Simulation summary

compound, space group, method, result
ytterbium oxybromide (YbOBr), P4/nmm, r2SCAN+rVV10, abs(CQ) for Br 61.0 MHz; frequency of the uppermost Br NQR line 30.5 MHz
Ta2CoAs, P21/m, r²SCAN, abs(CQ) for As 6.03 MHz; frequency of the uppermost As NQR line 3.43 MHz
Y3ZnAl3Ge2, P-62m, r²SCAN, abs(CQ) for Ge 42.2 MHz; frequency of the uppermost Ge NQR line 7.03 MHz
ScMg2CBi, P4/mmm, r²SCAN, abs(CQ) for Bi 71.9 MHz; frequency of the uppermost Bi NQR line 12.0 MHz
RbVP2S7, C2, r2SCAN+rVV10, abs(CQ) for V 9.54 MHz; frequency of the uppermost V NQR line 2.03 MHz; electric field gradient Vzz at P 3.31 ×10²¹ V/m²; phosphorus electric field gradient (EFG) asymmetry parameter 0.31
PdGa2I6Br2, C2/m, r2SCAN+rVV10, abs(CQ) for Br 328 MHz; frequency of the uppermost Br NQR line 164 MHz
CuAu6Zn2, P42/mnm, r²SCAN, abs(CQ) for Zn 2.49 MHz; frequency of the uppermost Zn NQR line 0.728 MHz
Mg2ZnSe2S, Cmc21, r²SCAN, abs(CQ) for Zn 2.93 MHz; frequency of the uppermost Zn NQR line 0.817 MHz; electric field gradient Vzz at Se 7.12 ×10²¹ V/m²; selenium electric field gradient (EFG) asymmetry parameter 0.12; electric field gradient Vzz at S 3.69 ×10²¹ V/m²; sulfur electric field gradient (EFG) asymmetry parameter 0.88
Ca(AsF6)2, P-4m2, r2SCAN+rVV10, abs(CQ) for As 14.5 MHz; frequency of the uppermost As NQR line 7.67 MHz
BaCaBr4, P2/c, r2SCAN+rVV10, abs(CQ) for Ca 1.10 MHz; frequency of the uppermost Ca NQR line 0.211 MHz
CsKCeF6, P-31c, r²SCAN, abs(CQ) for K 2.42 MHz; frequency of the uppermost K NQR line 1.21 MHz; electric field gradient Vzz at Ce 10.1 ×10²¹ V/m²; cerium electric field gradient (EFG) asymmetry parameter 0.00; electric field gradient Vzz at F 2.24 ×10²¹ V/m²; fluorine electric field gradient (EFG) asymmetry parameter 0.05
Ca2Pt4ZnSi3, P-4m2, r²SCAN, abs(CQ) for Zn 7.28 MHz; frequency of the uppermost Zn NQR line 2.18 MHz
CuNiP2O7, P-1, r2SCAN+U, abs(CQ) for Ni 9.96 MHz; frequency of the uppermost Ni NQR line 5.71 MHz
BaSrGa2Si2, P63/mmc, r²SCAN, abs(CQ) for Sr 10.4 MHz; frequency of the uppermost Sr NQR line 1.74 MHz; electric field gradient Vzz at Ga 1.15 ×10²¹ V/m²; gallium electric field gradient (EFG) asymmetry parameter 0.00; abs(CQ) for Ga 4.73 MHz; frequency of the uppermost Ga NQR line 2.37 MHz
Ba2PdZn3Sn4, P-4m2, r²SCAN, abs(CQ) for Pd 5.47 MHz; frequency of the uppermost Pd NQR line 1.64 MHz
Lu2TiO5, Cmcm, r²SCAN, abs(CQ) for Ti 34.9 MHz; frequency of the uppermost Ti NQR line 7.36 MHz